Computed values

Compound & Symmetry & Functional & Result \\
\hline
CdZn4Se4S & Imm2 & Boltzmann equation in the hybrid HSE06 & fractional contribution of the wave-like channel to κ_ph at room temperature (BTE, HSE06 force constants) 2.00 %; lattice thermal conductivity anisotropy ratio κ_max/κ_min at room temperature (BTE, HSE06) 1.35; HSE06 Boltzmann-transport lattice thermal conductivity κ_l along the poorest-conducting direction at room temperature 8.63 W/m·K; HSE06 mean relative line width of the phonon modes at room temperature from the Peierls-Boltzmann equation 1.10 %; average lattice thermal conductivity at room temperature (HSE06) 10.1 W/m·K \\
La3AlO6 & Cmc2_1 & Boltzmann equation in the hybrid HSE06 & fractional contribution of the wave-like channel to κ_ph at room temperature (BTE, HSE06 force constants) 15.07 %; lattice thermal conductivity anisotropy ratio κ_max/κ_min at room temperature (BTE, HSE06) 2.02; smallest eigenvalue of the HSE06 κ_l tensor at room temperature 1.84 W/m·K; HSE06 mean relative line width of the phonon modes at room temperature from the Peierls-Boltzmann equation 2.77 %; average κ_L at room temperature (HSE06, BTE) 2.68 W/m·K \\
Gd3YO6 & R-3 & Boltzmann equation in the hybrid HSE06 & fractional contribution of the wave-like channel to κ_ph at room temperature (BTE, HSE06 force constants) 4.09 %; mean relative phonon linewidth at room temperature (HSE06) 1.8 % \\
La2CuInS5 & Pnma & Boltzmann equation in the hybrid HSE06 & fractional contribution of the wave-like channel to κ_ph at room temperature (BTE, HSE06 force constants) 26.94 %; lattice thermal conductivity anisotropy ratio κ_max/κ_min at room temperature (BTE, HSE06) 2.08; HSE06 Boltzmann-transport lattice thermal conductivity κ_l along the poorest-conducting direction at room temperature 0.76 W/m·K; HSE06 mean relative line width of the phonon modes at room temperature from the Peierls-Boltzmann equation 5.09 %; average lattice thermal conductivity at room temperature (HSE06) 1.11 W/m·K \\
Al6Ge5 & R-3c & Boltzmann equation in the hybrid HSE06 & fractional contribution of the wave-like channel to κ_ph at room temperature (BTE, HSE06 force constants) 4.33 %; lattice thermal conductivity anisotropy ratio κ_max/κ_min at room temperature (BTE, HSE06) 1.16; HSE06 Boltzmann-transport lattice thermal conductivity κ_l along the poorest-conducting direction at room temperature 6.07 W/m·K; HSE06 mean relative line width of the phonon modes at room temperature from the Peierls-Boltzmann equation 1.97 %; average lattice thermal conductivity at room temperature (HSE06) 6.39 W/m·K \\
BaSi2B2O8 & Pnma & Boltzmann equation in the hybrid HSE06 & fractional contribution of the wave-like channel to κ_ph at room temperature (BTE, HSE06 force constants) 13.71 %; HSE06 mean relative line width of the phonon modes at room temperature from the Peierls-Boltzmann equation 1.29 % \\
MnSb4O12 & P1 & Boltzmann equation in the hybrid HSE06 & fractional contribution of the wave-like channel to κ_ph at room temperature (BTE, HSE06 force constants) 1.51 %; HSE06 mean relative line width of the phonon modes at room temperature from the Peierls-Boltzmann equation 1.18 % \\
Zr2TiO6 & P42/mnm & Boltzmann equation in the hybrid HSE06 & fractional contribution of the wave-like channel to κ_ph at room temperature (BTE, HSE06 force constants) 20.27 %; lattice thermal conductivity anisotropy ratio κ_max/κ_min at room temperature (BTE, HSE06) 1.03; smallest eigenvalue of the HSE06 κ_l tensor at room temperature 4.42 W/m·K; HSE06 mean relative line width of the phonon modes at room temperature from the Peierls-Boltzmann equation 5.06 %; average κ_L at room temperature (HSE06, BTE) 4.47 W/m·K \\